Simulation summary

As measured, GeBiSbTe4 (trigonal, R-3m) has a band gap of 0.2 eV. With LDA, we obtain for GeBiSbTe4 [R3m] a calculated direct gap Eg,dir of 0.469 eV. With PBE0@PBE, we obtain for cadmium zinc sulfide (Cd2ZnS3) [No. 5] a calculated direct gap Eg,dir of 3.096 eV. With HSE06@PBE, we obtain for a (110)-oriented film of sodium telluride (Na2Te) (approximately 8 Å thick, with K on the outermost Na sites) a calculated direct gap Eg,dir of 2.455 eV. Calculations on the (11-20) face of Cd2AsBr [No. 156] (6.7 Å thin film) with PBEsol yield a calculated direct gap Eg,dir of 1.111 eV.